First-principles data

compound; system; functional; remark; mean F-Zr ICOHP (added F bonded to 1 H and 1 Zr) [eV]; mean F-Zr bond order ICOBI (added F bonded to 1 H and 1 Zr); mean F-H ICOHP (added F bonded to 1 H and 1 Zr) [eV]; mean F-H bond order ICOBI (added F bonded to 1 H and 1 Zr)
restructured pre-fluorinated monoclinic ZrO2(-111) carrying F, following adsorption of 3.0 HF molecules per nm²; A = 1.33 nm² per surface cell; r2SCAN+rVV10; "a rebuilt layer, which a real surface needn't reach; from a provisional projection"; -2.71; 0.30; -7.85; 0.54